First-principles data

BaMn2O3 [Immm]; r²SCAN+U; enthalpy of formation: -2.31 eV per atom
K₂CoTe₂ [Ibam, No. 72]; r²SCAN+rVV10; enthalpy of formation: -0.79 eV per atom
ScCuAg [P4/nmm, No. 129]; r2SCAN; enthalpy of formation: -0.25 eV per atom
GdZnSi [I41md]; r2SCAN; enthalpy of formation: -0.68 eV per atom
Rb3CrS4 [Fmm2]; r2SCAN; enthalpy of formation: -1.11 eV per atom
NH₄PBr₄ [P1̄, No. 2]; r²SCAN+D4; enthalpy of formation: -0.49 eV per atom
Na₃NbSe₄ [P4̄3m, No. 215]; PBE; enthalpy of formation: -0.97 eV per atom
BaMnN₂ [I4̄2d, No. 122]; r2SCAN; enthalpy of formation: -0.67 eV per atom
NaVO₂ [I4₁/a, No. 88]; r²SCAN+U; enthalpy of formation: -2.31 eV per atom
Cs₂GaH₃ [P3̄m1, No. 164]; HSEsol; enthalpy of formation: -0.24 eV per atom
Na₃Co₂FeO₆ [C2/m, No. 12]; r2SCAN; enthalpy of formation: -1.62 eV per atom
Na₂CdO₂ [Pbcn, No. 60]; PBEsol; enthalpy of formation: -1.20 eV per atom
NbNi6Al [Pmm2]; r2SCAN; enthalpy of formation: -0.31 eV per atom
sodium perrhenate [F4̄3m, No. 216]; r2SCAN; enthalpy of formation: -1.92 eV per atom [measured: NaReO4 (I41/a): formation enthalpy = -249.4 kcal/mol (298 K)]
Tl₂HgO₂ [P3̄m1, No. 164]; r²SCAN+rVV10; enthalpy of formation: -0.60 eV per atom
Sr2MnO3Cl [P4/nmm]; PBE; enthalpy of formation: -2.39 eV per atom
Li₂ZrAs₂ [P3̄m1, No. 164]; r2SCAN; enthalpy of formation: -1.03 eV per atom
VCr₂GeB₄ [Pmmm, No. 47], nonmagnetic calculation; r2SCAN; enthalpy of formation: -0.34 eV per atom
CaScNTe [P4/nmm, No. 129]; HSE06; enthalpy of formation: -1.56 eV per atom
TlNiCl₃ [P6₃/mmc, No. 194]; r²SCAN+U+rVV10; enthalpy of formation: -1.10 eV per atom
(C6H2O2Cl2)(Cl2) [P-1]; r²SCAN+D4; enthalpy of formation: -0.21 eV per atom
CoIBr [Pna21]; r2SCAN; enthalpy of formation: -0.46 eV per atom
Li4MoO5 [I4]; r2SCAN; enthalpy of formation: -2.27 eV per atom
Nb₃IrB₃ [Cmcm, No. 63]; PBE; enthalpy of formation: -0.73 eV per atom